With DFT-PBEsol, we obtain for MnCo4Ga3 [Pmmm] a formation energy of -0.25 eV/atom.